Simulation summary

| Crystal | Symmetry | Functional | Result |
|---|---|---|---|
| HfTaB4 (hafnium tantalum boride) | Immm | r²SCAN | absolute value of the nuclear quadrupole coupling constant of tantalum 734 MHz; highest zero-field quadrupole resonance frequency of the Ta nuclei 157 MHz; electric field gradient V_zz at B -0.19 ×10²¹ V/m²; B quadrupolar asymmetry parameter η_Q 0.86; absolute value of the nuclear quadrupole coupling constant of boron 0.189 MHz; highest zero-field quadrupole resonance frequency of the B nuclei 0.105 MHz |
| C32H30CoN2O10 | P-1 | r2SCAN+rVV10 | absolute value of the nuclear quadrupole coupling constant of cobalt 114 MHz; highest zero-field quadrupole resonance frequency of the Co nuclei 23.6 MHz |
| RbInNpCl6 | P42nm | r2SCAN+U | absolute value of the nuclear quadrupole coupling constant of indium 23.8 MHz; highest zero-field quadrupole resonance frequency of the In nuclei 3.95 MHz |
| Sr2TiVO6 | C2/m | r2SCAN+U | absolute value of the nuclear quadrupole coupling constant of titanium 7.03 MHz; highest zero-field quadrupole resonance frequency of the Ti nuclei 1.50 MHz; electric field gradient V_zz at V 9.00 ×10²¹ V/m²; V quadrupolar asymmetry parameter η_Q 0.44; absolute value of the nuclear quadrupole coupling constant of vanadium 11.3 MHz; highest zero-field quadrupole resonance frequency of the V nuclei 2.38 MHz |